Calculated properties

- TiNbN2 [P4/mmm], -2.4% biaxial strain in the (001) plane: GGA-PBEsol cell volume per atom 9.6 Å^3/atom
- Fe2Co2PtNi [P4mm]: GGA-PBEsol (remark: doubtful: the k-mesh, or the interpolation on it, may be too coarse) DOS near E_F (about ±0.2 eV) 0.766 states/eV per atom, spin polarization near E_F -55.22 %
- LiAgF2 [R-3m], -3% uniaxial strain along [1-100], other dimensions held: GGA-PBE average nearest-neighbor distance ⟨d_NN⟩ 2.028 Å, shortest bond length from F to its first coordination sphere 2.012 Å, distance from F to its farthest first-shell neighbor 2.076 Å
- Ga₂PSb [P3m1]: r²SCAN D(E_F) 0.015 states/eV per atom
- α-quartz SiO2 [P3221], -1% biaxial strain in the (0001) plane: LDA conduction-band effective mass 0.49 m0 [observed: SiO2 (amorphous): electron mass = 0.5 m_e (film, tunnelling effective mass, thermally grown thin oxide, Fowler-Nordheim tunnelling)]
- TaWC2 [Pmm2]: LAK cell volume per atom 11.2 Å^3/atom
- Bi6TeSe5 [P3m1], +1% biaxial strain in the (0001) plane: PET-OMat-S+D3(BJ) (machine-learned potential) cell volume per atom 30.1 Å^3/atom
- wurtzite BeTe [P6₃mc]: GGA-PBE cell volume per atom 22.8 Å^3/atom
- Co₂AgAu [P6̄m2], +2.25% strain along the [11̄00] axis, no transverse cell relaxation: EAM (force field) ΔE vs. the undeformed cell 4.931 meV per atom, uniaxial normal stress (compression negative) 4.816 GPa
- SnSiSe₄ [C2]: LDA formation enthalpy -0.19 eV atom⁻¹
- Zn3Sb2 [Pn-3m], at 4.5 GPa: GGA-PBEsol (remark: doubtful) DOS near E_F (about ±0.2 eV) 0.247 states/eV per atom
- BaSc₂Zr [P6̄m2]: GGA-PBEsol formation enthalpy 0.25 eV atom⁻¹